Ag2B2SSe3 (P1, No. 1) by HSE06 -> median energy of the optical transitions 5.987 eV
Pd2Au3Sn2 (001) (C2/m, No. 12), 7.7 Å thick film by PBEsol -> work function 4.51 eV
Li2BaCaP2 (11-20) (P-3m1, No. 164), 8.8 Å thick film by r2SCAN -> surface energy 0.73 J/m2
ordered Mg0.25Cd0.75Te (P-43m, No. 215), Sb at the Te position (SbTe), 1 out of 16 by PET-OMat-S (machine-learned potential) -> substitution energy 1.42 eV
TaPt (Pmma, No. 51) by PBEsol -> density of states within about 0.4 eV of the Fermi level 0.543 states/eV per atom
Rh2Ni5Al7 (P2/m, No. 10), neutral vacant Al site (VAl) (site 4 of 4), 28 atoms per supercell by PBEsol -> density of states within about 0.4 eV of the Fermi level 0.460 states/eV per atom
LaYAgAl (110) (P4mm, No. 99), 5.0 Å thick film by rev-vdW-DF2 -> work function 3.14 eV
ZrS2I2, Te substituting for S (site 2 of 2) in a sheet, 1 in 12 by HSE06 -> calculated widest gap near the Fermi level 2.098 eV, calculated gap between filled and empty levels 2.098 eV
NbWGe4 (100) (C2/m, No. 12), 12.5 Å thick film by SevenNet-l3i5 (machine-learned potential) -> surface energy 0.58 J/m2
melilite-type Ba2CuGe2O7 (100), 8.5 Å thick film by SOGGA -> electron affinity 3.56 eV
Ag2Cu4Al (R3m, No. 160) by r²SCAN+D3(BJ)-ATM (remark: doubtful: it includes the strain energy of another functional's geometry) -> energy of formation 0.09 eV/atom
U4B3C5 (Pmm2, No. 25), Sc at the U position (ScU) (site 1 of 4), 25% Sc doping by r2SCAN -> density of states within about 0.4 eV of the Fermi level 0.827 states/eV per atom